Computed values

monoclinic Pd2Au4In3 [C2/c], (001) face, 7.6 Å film by r²SCAN -> calculated bandgap energy 0.00 eV
TiWSi [Pnma] by optB88-vdW -> electronic density of states near the Fermi level (within about 0.4 eV) 0.482 states/eV per atom
orthorhombic Hf3In5 [Cmmm] by GGA-PBEsol -> formation energy per atom -0.18 eV per atom
rhombohedral RhPt4 [R-3m], (0001) face, 11.2 Å film by r²SCAN -> work function 5.63 eV